LaAuInGa$_{2}$ [C2, #5] by rev-vdW-DF2 → density of states within about 0.4 eV of the Fermi level 0.333 states/eV per atom
Mg3La3CuAu2Zn3 [Imm2] by AM05 → density of states within about 0.4 eV of the Fermi level 0.545 states/eV per atom